Calculated properties

Crystal & Space group & Case & Theory & Remark & Result \\
\hline
monoclinic HfO2 & - & vacant O site next to Al replacing Hf, charge 0, spin 1/2, on the O site with 3 Hf at a mean 2.08 Å, about C1 symmetry, nucleus: O with 1 Al at 1.84 Å and 2 Hf at 2.04 to 2.14 Å, 4.02 Å from the atom with the most spin & r²SCAN on HSE06 geometries & in a test radical the isotropic part was over 25% off the all-electron value & isotropic ¹⁷O hyperfine coupling a -12.3 MHz; axial ¹⁷O hyperfine coupling b (A∥ = a + 2b) -1.69 MHz \\
one Sn atom on a free-standing 1H-MoTe2 monolayer with a top-bottom Te vacancy pair at the closest possible separation & - & - & HSE06+rVV10 on r²SCAN+rVV10 geometries & the same calculation in r2SCAN+rVV10 missed its lab check & binding energy (at its deepest site, against the free atom, positive if bound) 3.52 eV; energy relative to the free atom (at the transition state for passing through) -3.12 eV; energy relative to an adatom on the pristine sheet (at its deepest site) -2.29 eV; energy relative to an adatom on the pristine sheet (at the transition state for passing through) -1.89 eV \\
Si(111) with hydrogen termination & - & reaction SnCl4(g) + H* → SnCl3* + HCl(g) (exchange with a surface group; the two bonds swap partners) at a surface Si atom, 1.15 nm² cell & RPBE//r²SCAN+rVV10 & not checked against measurements; other bonds change too & activation barrier (from the adsorbed state) 2.24 eV; transition-state energy (relative to the separated reactants) 2.44 eV; reverse barrier (from the adsorbed products) 2.15 eV; overall barrier (largest rise from any state to a later one, desorption included) 2.44 eV \\
Si-terminated C49-TiSi2(021) (unit cell with a < c < b) with an adsorbed layer of NH3 & - & 1.36 nm² cell & optB88-vdW//rev-vdW-DF2 & not checked against measurements & mean adsorption energy per adsorbate (negative if bound) (0.7 per nm²) -0.75 eV; mean adsorption energy per adsorbate (negative if bound) (3.7 per nm²) -0.51 eV; mean adsorption energy per adsorbate (negative if bound) (5.9 per nm²) -0.32 eV \\
gas-phase reaction Zr(OMe)3(OiPr) → ZrH(OMe)3 + Me2CO & - & - & r²SCAN-D4//ωB97M-V & not checked against measurements; the saddle lies below the separated products & activation enthalpy at 298 K (one step) 171.3 kJ/mol \\
Σ9 (114)[1-10] symmetric tilt grain boundary in bcc W & - & pulled along its normal at 0 K with the lateral lattice held, 34-site bicrystal 4.5 Å across at its narrowest with boundaries 13 Å apart, 450 eV cutoff & PBEsol & not checked against measurements; usually a few % past an instability & ideal tensile strength (the highest normal stress) 35.9 GPa \\
tetragonal Pd2YSi2 & I4/mmm & r2SCAN structure & LAK + Boltzmann transport with a constant mean free path & not checked against measurements & transverse orbital magnetoresistance Δρ/ρ (averaged over three axes, with field times mean free path at 100 T nm) 0.73 %; transverse orbital magnetoresistance Δρ/ρ (averaged over three axes, with field times mean free path at 1000 T nm) 23 %; longitudinal orbital magnetoresistance Δρ/ρ (averaged over three axes, with field times mean free path at 100 T nm) 0.30 %; longitudinal orbital magnetoresistance Δρ/ρ (averaged over three axes, with field times mean free path at 1000 T nm) 12 % \\
cyclo[CH(CH3)CH2CH2CH2CH2]* + * → cyclo[C(CH3)CH2CH2CH2CH2]* + H* over Rh(211) & - & - & r²SCAN+rVV10//rev-vdW-DF2 & not checked against measurements; the slab's lower magnetic state isn't used & reaction energy (each species adsorbed separately) -0.41 eV \\
oxidative reaction of H2O2 with the Si–H bond of the silicon model cluster Si(SiH3)2F–H in aqueous medium & - & 3 further explicit waters, etchant at 1 mol/L, multistep oxidation & PBE0-D3(BJ)/SMD//B3LYP-D4 & this method missed its lab check; in ωB97M-V/SMD it lies below a neighboring minimum, so is no barrier from that side & Gibbs energy of the first transition state relative to the separated reactants (Si-O forms and H transfer, 25 °C) 33.7 kJ/mol \\
OH-terminated a-WO3 (4.1 OH/nm²) as a model for tungsten native oxide & - & reaction O-H* + HfCl4 → O-HfCl3* + HCl at a full inhibitor layer of bis(dimethylamino)dimethylsilane (bound by SiMe2(NMe2)2 + 2 H* → SiC4H13N* + C2H7N; 2.0 per nm²), less one molecule per cell,, 1.46 nm² cell, gas at 10 Pa & transition-state theory on optB88-vdW//r²SCAN+rVV10 & not checked against measurements; an unconfirmed saddle; one patch of a glass that a learned potential made; with estimated vibrations & log10 of the net rate per site in s⁻¹, ignoring competing reactions (150 °C) 4.1; log10 of the net rate per site in s⁻¹, ignoring competing reactions (250 °C) 4.1; log10 of the net rate per site in s⁻¹, ignoring competing reactions (350 °C) 4.1 \\
zinc blende GaN with Zn on 8.33% of the cation sites and Zr on 8.33% of the cation sites & - & stress-free, one quasi-random Ga40Zn4Zr4N48 cell & r²SCAN+rVV10 & - & effective coordination number of Ga 4.0; mean bond length of Ga 1.949 Å; effective coordination number of Zr 4.0; mean bond length of Zr 2.056 Å; effective coordination number of Zn 4.0; mean bond length of Zn 2.028 Å \\
B2 RuAl & Pm-3m & Zn on Al's site & PBEsol & not checked against measurements & relaxation volume 0.0 Å³; slope of the formation energy with tensile biaxial strain in the (001) plane 0 meV/%; slope of the formation energy with tensile strain under uniaxial stress along [100] 0 meV/% \\
one Cu atom on free-standing monolayer 1H-MoS2 with two S vacancies, one in each face and as close as they can be, at 6% biaxial tension & - & at the transition state for passing through & r²SCAN+rVV10 & - & distance from the sheet's mid-plane 0.49 Å; Bader charge of Cu -0.40 e; Hirshfeld moment of Cu 0.04 μB; net spin moment 1 μB; shortest Cu-Mo distance 2.37 Å; deformation energy of the sheet 0.51 eV \\
amorphous SiO2 with 1.4 free OH per nm² & - & one impact of a neutral 25 eV Ar atom, incident along the normal, on a line that passes 0.34 Å from O 0.6 Å below the top and 1.46 Å from Si 1.2 Å below the top, slab at 0 K, at the moment of the greatest force on the projectile & PBEsol on r²SCAN geometries & not checked against measurements; one trajectory, not a mean; a learned potential made the glass & potential energy (relative to the slab at rest and the projectile far away) 8.46 eV \\
tetragonal (P42/nmc) HfO2 with Gd on 6.25% of the cation sites and compensating vacancies on 1.56% of the O sites & - & clamped to the polar phase's (111) plane at +3% biaxial strain, in its own lowest orientation, one quasi-random Hf30Gd2O63 cell & r²SCAN & not checked against measurements; the tetragonal cell is distorted, and is tetragonal only on average & shortest edge of the pseudocubic cell 5.129 Å; middle edge of the pseudocubic cell 5.138 Å; longest edge of the pseudocubic cell 5.262 Å \\
a-Al2O3 (7.2 OH/nm²) & - & H2 adsorbed on a full inhibitor layer of benzotriazole (bound by benzotriazole + OH* → C6H4N3* + H2O; 3.6 per nm²), 1.11 nm² cell & rev-vdW-DF2//r²SCAN+rVV10 & r2SCAN+rVV10 missed its lab check on layers' densities and losses; includes a surface proton's move; one patch of a glass that a learned potential made; the slab has a lower form & molecular adsorption energy (negative if bound) -0.17 eV \\
the reaction cyclo[C(CH2CH3)(O)CCHCHCH]* + O* → cyclo[C(CH2CH3)(O)CCCHCH]* + OH* on Ru(10-15) & - & - & RPBE//rev-vdW-DF2 & - & activation barrier from the separately adsorbed reactants 1.61 eV \\
a-InGaZnO4 at a low density of 5.53 g/cm³ & - & Ga atom (bonded to 5 O; 3.86 Å from the defect) at interstitial H (charge -1; as H on metal; nearest metals Ga at 1.7 Å, Zn at 1.8 Å, Zn at 2.1 Å, Zn at 3.3 Å and Ga at 3.7 Å) & r²SCAN & not checked against measurements; a learned potential made the glass; usually not the lowest form at this charge; includes a lasting rearrangement of the glass; without the cell's charged background, about 0.2 eV higher per unit of positive charge; with the core hole its sign may differ & initial-state Ga 1s binding-energy shift (relative to its element's mean in the defect-free film) -0.09 eV; initial-state Ga 1s binding-energy shift (relative to the same atom without the defect) -0.07 eV \\
O-deficient orthorhombic Pca2_1 Hf0.25Zr0.75O2 with uncompensated vacancies on 3.12% of the O sites & - & stress-free, one quasi-random Zr24Hf8O62 cell, single domain, axis 1 the long one and 3 along the polarization as counted from fluorite & r²SCAN+rVV10 & not checked against measurements & elastic constant C44 89 GPa; elastic constant C55 92 GPa; elastic constant C66 130 GPa \\
the gas-phase dissociative electron attachment e⁻ + IrOBr3 → IrBr3 + O⁻ & - & - & r²SCAN-D4//ωB97X-D3(BJ) & not checked against measurements & thermochemical threshold energy at 0 K 2.83 eV \\
Na and Al co-doped wurtzite ZnO (16.7% and 16.7% of cation sites, respectively) & - & stress-free, one quasi-random Zn32Na8Al8O48 cell & HSE06 & not checked against measurements & longitudinal sound speed along c at open circuit 6.05 km/s \\
reaction of F⁻(aq) with the low-k SiOCH model cluster Si(CH3)2F-OSiH3 that breaks the Si–O bond & - & 3 further explicit waters, etchant at 1 mol/L, associative path & ωB97M-V/SMD//B3LYP-D4 & this method missed its lab check & gas-phase electronic part of the Gibbs energy barrier at 25 °C -53.1 kJ/mol; continuum solvation part of the Gibbs energy barrier at 25 °C 59.7 kJ/mol; zero-point part of the Gibbs energy barrier at 25 °C 8.3 kJ/mol; thermal enthalpy part of the Gibbs energy barrier at 25 °C -2.9 kJ/mol; entropic (-TΔS) part of the Gibbs energy barrier at 25 °C 60.0 kJ/mol \\
interstitial hydrogen in amorphous indium gallium zinc oxide (In:Ga:Zn = 3:2:1) & - & charge +1, as a hydroxyl whose O is bonded to Ga at 2.02 Å, In at 2.17 Å, In at 2.21 Å, with the next O 1.68 Å from H & r²SCAN & a learned potential made the glass; this method's wavenumbers just missed their lab check & harmonic O-H stretch wavenumber 3098 cm-1; O-H bond length 0.994 Å; Bader charge of H 0.62 e \\
isolated Ru adatom on Ni(100) & - & - & RPBE & the same calculation in r2SCAN+rVV10 missed its lab check on metal adatoms & adsorption energy from the free atom (negative if bound) -4.523 eV \\